Simulation summary

| crystal | space group | case | functional | remark | result |
|---|---|---|---|---|---|
| (001)-oriented Co1 Si2 Zr3 surface | Pnma, orthorhombic | 10.3 Å film | LDA | - | DOS within ~0.2 eV of EF 0.873 states/eV per atom |
| (110)-oriented Nb2 Ru5 Ti3 surface | P2/m, monoclinic | 5.6 Å film | HISS | - | DOS within ~0.2 eV of EF 0.487 states/eV per atom |
| (100)-oriented Al4 Co2 Cu1 Ru1 surface | I4/mmm, tetragonal | 3.9 Å film | PBEsol | doubtful | DOS within ~0.2 eV of EF 0.951 states/eV per atom |
| (010)-oriented Bi2 Rh2 Sr1 surface | P2_1/m, monoclinic | 9.5 Å film | MS0 | - | DOS within ~0.2 eV of EF 0.647 states/eV per atom |
| (10-10)-oriented Ga2 Hf6 Pd1 surface | P-62m, hexagonal | 20.2 Å film | mBEEF | - | DOS within ~0.2 eV of EF 1.007 states/eV per atom |
| (10-10)-oriented Al3 Nb2 Ru1 surface | P6_3/mmc, hexagonal | 4.5 Å film | r2SCAN | - | DOS within ~0.2 eV of EF 0.498 states/eV per atom |
| Ir6Al2B | - | (111) film, about 9 Å thick (on the ordered crystal's own axes) | PBEsol | - | DOS within ~0.2 eV of EF 0.899 states/eV per atom |
| (11-20)-oriented Be2 Zr1 surface | P6/mmm, hexagonal | 9.5 Å film | LDA | - | DOS within ~0.2 eV of EF 1.000 states/eV per atom |
| (110)-oriented Al2 Co1 Cu2 surface | I4mm, tetragonal | 8.4 Å film | r2SCAN | - | DOS within ~0.2 eV of EF 0.345 states/eV per atom; spin polarization near the Fermi level -18.64 %; largest atomic spin magnetic moment 1.736 μ_B |
| Ti3CN2 | P4/nmm | (100) surface, 4.5 Å film | r2SCAN | - | DOS within ~0.2 eV of EF 0.389 states/eV per atom |
| (11-20)-oriented Co1 Ni2 Ru1 surface | P-6m2, hexagonal | 5.1 Å film | HISS | doubtful: the run may have ended in a false, metastable or unconverged electronic or spin state | DOS within ~0.2 eV of EF 0.282 states/eV per atom; spin polarization near the Fermi level -7.30 %; largest atomic spin magnetic moment 2.119 μ_B |
| I1 N1 U1 | P4/nmm, tetragonal | - | r²SCAN+D3(BJ) | doubtful | DOS within ~0.2 eV of EF 0.559 states/eV per atom; spin polarization near the Fermi level 100 % |
| (110)-oriented Rh5 Si1 Zn4 surface | P4/mmm, tetragonal | 8.3 Å film | HSE06 | - | DOS within ~0.2 eV of EF 0.317 states/eV per atom |
| (110)-oriented C1 Ge1 Ti3 surface | Cmcm, orthorhombic | 9.1 Å film | HSE06 | - | DOS within ~0.2 eV of EF 0.528 states/eV per atom |
| (11-20)-oriented Ti1 W6 surface | R-3, rhombohedral | 11.8 Å film | PBEsol | - | DOS within ~0.2 eV of EF 0.734 states/eV per atom |
| Cu2 Pt1 | - | (001)-oriented film, about 11 Å thick | r²SCAN+SOC | - | DOS within ~0.2 eV of EF 0.474 states/eV per atom |